DFT results

Compound; Space group; Theory; Hill shear modulus [GPa]; Polycrystalline Young's modulus (Hill) [GPa]; Hill-averaged Poisson ratio; Aggregate compressional wave velocity VP [km s⁻¹]; Transverse sound velocity vt of the polycrystalline aggregate [km s⁻¹]; θD^el [K]
CHf₃N₂; Immm; PET-OMat-S (machine-learned potential); 158.4; 391.8; 0.236; 5.873; 3.451; 497.8